Simulation summary

ordered Na0.625Li0.375 (space group Im-3m), Na-site Bi (next to 8 Na), substituted fraction x = 1/20; AM05 (remark: doubtful: it includes the strain energy of another functional's geometry); substitutional energy -1.03 eV
Ag4Au3Mg2(001) (space group C2/m), slab thickness = 8.1 Å; EAM (force field); surface energy 1.46 J m-2
Al3GaP3As(11-20) (space group P3m1), slab thickness = 3.9 Å; HSE06; ionization energy 6.36 eV
ZnMg3Hg2SSe5 (space group Cm); PET-OMAD-S (machine-learned potential); incompressibility 50 GPa
CuYBC (space group P4/nmm); SevenNet-0 (machine-learned potential); volume 12.7 Å³/atom
Al2SSe2(110) (space group Imm2), slab thickness = 10.8 Å; rMS-RPBEl (remark: doubtful: it includes the strain energy of another functional's geometry); surface energy 0.35 J m-2
Ni5Pt3(110) (space group P4/mmm), slab thickness = 5.6 Å; HSE06; total magnetic moment per atom 0.77 Bohr magnetons per atom
GeAl2O4 (space group Ama2); SOGGA; calculated widest gap in the density of states around EF 3.996 eV; calculated energy gap between occupied and unoccupied states 3.996 eV
AlCuNiZr (space group F-43m); vdW-DF-cx (remark: doubtful: it includes the strain energy of another functional's geometry); enthalpy of formation -0.52 eV atom⁻¹
Al2Mo4WTa (space group R-3m), neutral Al-on-Mo antisite defect (8-fold site), 32-atom host supercell, chemical potentials taken from the elemental phases; PET-MAD-S 1.6 (machine-learned potential); formation enthalpy -0.70 eV
LaCuAlSi2 (space group I-4m2), (100) surface, 6.1 Å film; HSEsol; N(E) within ~0.2 eV of EF 0.472 states/eV per atom
Co3AgCu3 (space group R3m); PET-OMat-S (machine-learned potential); incompressibility 150 GPa